Simulation summary

When Fe<sub>2</sub>Mn<sub>7</sub> (P-62m) is calculated with r2SCAN, the E<sub>form</sub> is 0.6 eV atom⁻¹.
When Pt<sub>3</sub>S<sub>8</sub>Sn (C2/m) (biaxial ε<sub>∥</sub> = +2.4%, (100) plane) is calculated with HSE06, the computed direct gap E<sub>g</sub>,dir is 1.623 eV.